Simulation summary

r²SCAN-D4//ωB97X-D3(BJ) (ωB97X-V for some structures) gives the bimolecular gas-phase exchange MoF<sub>6</sub> + AlI<sub>3</sub> → MoF<sub>5</sub>I + AlFI<sub>2</sub> (remark: not checked against measurements) a TS enthalpy at 298 K relative to separated reactants (singlet pathway, step 2 of 2) of -4.7 kJ mol⁻¹.
PBE0-D3(BJ) gives the gas-phase reaction GeCl2(C2H4) → GeCl2 + C2H4 (remark: not checked against measurements; a ligand is only loosely held) an enthalpy of bond dissociation at 298 K of 30.2 kJ mol⁻¹ and an entropy of reaction, ΔS<sub>rxn</sub> (T = 298 K, P = 1 bar) of 125 J/(mol K).